Simulation summary

- anatase (titanium dioxide), complex formed by Al on the Ti site and Y on the Ti site, charge -1, spin 1/2, about Cs symmetry, nucleus: Ti with 6 O at 1.83 to 2.16 Å, 2.16 Å from the atom with the most spin: HSE06 hybrid DFT (remark: this charge is never the stable one) ⁴⁷Ti isotropic hyperfine coupling constant 2.73 MHz, ⁴⁷Ti anisotropic hyperfine coupling b (A∥ = a + 2b) -0.14 MHz, quadrupole coupling constant eQV_zz/h for titanium-47 33.8 MHz, η 0.38, net spin within the atom's Voronoi cell -0.019 electrons, spin-up minus spin-down s occupation in the atom's PAW sphere -0.001 electrons